Simulation summary

| Crystal | System | Theory | Remark | Bader atomic charge Q(Xe) [e] | max. atomic displ. (host atoms) [Å] | Strain energy stored in the glass [eV] |
|---|---|---|---|---|---|---|
| glassy GeSe2 | one Xe atom, saddle-point configuration at one amorphous cell's bottleneck, nearest atom 2.5 Å from the bottleneck center in the gas-free matrix, minimum penetrant–matrix distance Xe–Se 3.16 Å | r2SCAN+rVV10 | a learned potential made the glass; the top is approximate, as no saddle converged | 0.01 | 1.13 | 0.96 |
| non-crystalline SiO2 of normal mass density from a bond-switching simulation | one Xe atom, at one cell's bottleneck, in a ring of 8 Si and 8 O atoms, centred 2.06 Å from the nearest atom of the undisturbed glass, closest contact Xe to O 2.81 Å, at the transition state | r2SCAN+rVV10 | the glass is a bond-switching model | 0.06 | 0.82 | 1.40 |